* Li2HfWO6 (space group R3): HSEsol calculated band gap 4.25 eV
* PbSiN2 (space group P3m1, No. 156), sheet, 2 layers: PBE+D3 calculated band gap 0.00 eV
* Ti3VO8 (space group C2/m, No. 12): HSE06+D3(BJ)-ATM largest single-site spin moment (m_max) 0.790 Bohr magnetons
* (010) AgBi2S3Br surface (space group P2_1/m, No. 11), 6.0 Å film: HSE06@PBE calculated min. direct gap 1.937 eV
* BiTeCl (space group P6_3mc, No. 186), O replacing Cl (O_Cl), 1 in 8: PBE+D3(BJ) lattice parameter a 4.221 Å, length of lattice vector c 12.28 Å, mean dopant-site bond length (CN = 3) 2.318 Å, volumetric strain based on volume per atom -2.402 %
* Sb2Ge3O9 (space group P6_3/m, No. 176): DFT (LDA) conduction-band effective mass 1.15 m_0
* ordered W0.5Mo0.5Se2 (space group Pmmn, No. 59), sheet, 1 layer: PBE+D3(BJ) cleavage energy E_cl 0.57 J/m²
* Sb4SeS5 (space group Cm), sheet, 1 layer: PBE+D3 E_f -0.26 eV per atom
* VReB4 (space group P-6m2), (11-20) surface, 7.1 Å film: DFT-PBEsol vacuum work function 4.58 eV
* SiAs2O7 (space group P2_1/c, No. 14): DFT-PBEsol crystallographic density D_x 4.493 g/cc, mean nearest-neighbour (NN) spacing 1.704 Å, lattice parameter a 4.551 Å, cell length b 7.447 Å, length of lattice vector c 6.549 Å, conventional unit cell angle β 105.1 deg
* Pt4RuIrNi2Si8 (space group Cm, No. 8): DFT-PBEsol density of states within about 0.4 eV of the Fermi energy 0.266 states/eV per atom, energy of mixing ΔE_mix (reference states: Pt2IrNiSi4 and Pt2RuNiSi4, both in space group Pm) 0.539 meV atom⁻¹
* MgAu2TiGe2 (space group R3m, No. 160), Sb replacing Ge (Sb_Ge) (4-fold site), 12.5% Sb: DFT-PBE calculated ε(lowest unoccupied) − ε(highest occupied) 0.000 eV
* ScInN2 (space group P-6m2), neutral In interstitial, 32-atom cell: DFT-PBEsol max. displacement of host atoms 0.469 Å
* Nb3Mn8Al (space group P3m1, No. 156): SevenNet-0 (machine-learned potential) E_f -0.20 eV per atom
* SrCoO2 (space group P3_121, No. 152): DFT (LDA) (remark: doubtful) density of states within about 0.4 eV of the Fermi energy 0.669 states/eV per atom, DOS spin polarization near E_F -57.41 %
* (010) ordered Mg0.5Zn0.5O surface (space group Cmmm, No. 65), 15.4 Å film: DFT (LDA) vacuum work function 5.25 eV
* (100) PdNi surface (space group C2/m, No. 12), 17.1 Å film: DFT-PBEsol total magnetic moment per atom 0.54 Bohr magnetons per atom
* TiVTe4 (space group P2/m), sheet, 2 layers: PBE+D3(BJ) cleavage energy E_cl 0.67 J/m²
* ordered AlSe0.5S0.5 (space group P-6m2, No. 187): DFT-HSE06 calculated largest spacing between adjacent energy levels near the Fermi level 1.994 eV, calculated ε(lowest unoccupied) − ε(highest occupied) 1.994 eV
* (100) Sc5AlN6 surface (space group C2/m, No. 12), 14.2 Å film: DFT-PBE calculated min. direct gap 0.198 eV
* (11-20) Si3GeSn2 surface (space group P3m1, No. 156), 8.4 Å film, hydrogen-capped: DFT-HSE06 calculated min. direct gap 1.873 eV
* (110) MgO surface (space group Fm-3m, No. 225), 6.0 Å film: DFT-PBEsol ionisation energy 4.77 eV; vs expt.: MgO (Fm-3m): ionisation energy 6.7 eV (MIES)
* IrO2 (space group P42/mnm), (100) surface, 9.1 Å film: DFT-PBEsol (remark: doubtful: it includes the strain energy of another functional's geometry) surface energy σ 2.33 J/m²
* Li2TaNbO6 (space group R3, No. 146): DFT-PBE E_f -2.65 eV per atom
* TlIn (space group R-3m), (11-20) surface, 5.2 Å film: DFT-PBE density of states within about 0.2 eV of the Fermi energy 0.599 states/eV per atom
* (11-20) CdZn2Te3 surface (space group P3m1, No. 156), 8.9 Å film: HSE06@PBE ionisation energy 5.75 eV
* MnFe2Pd3Ni6 (space group Pm, No. 6): DFT-r2SCAN total magnetic moment per atom 1.29 Bohr magnetons per atom
* CdZnSiO4 (space group I2_12_12_1, No. 24), F replacing O (F_O) (site 2 of 2), 1 in 16: DFT-PBEsol lattice parameter a 6.703 Å, cell length b 7.254 Å, length of lattice vector c 7.455 Å, average nearest-neighbor distance at the doped site 1.669 Å, volumetric strain based on volume per atom 3.529 %
* Al6P4SbAs (space group Cm), (010) surface, 17.9 Å film: DFT (LDA) ionisation energy 5.12 eV
* Be24HfMn (space group C2/m), neutral Hf-on-Be antisite (site 6 of 10), 26-atom cell, from the pure elements: DFT-r2SCAN (remark: doubtful: it includes the strain energy of another functional's geometry) ΔE_f 0.62 eV
* ZnGa2S4 (space group R-3m, No. 166): PET-OMAD-S+D3(BJ) (machine-learned potential) atomic volume 19.2 Å^3/atom
* TiTa2W3 (space group P2/m, No. 10): DFT-PBEsol (remark: doubtful: it includes the strain energy of another functional's geometry) E_f -0.02 eV per atom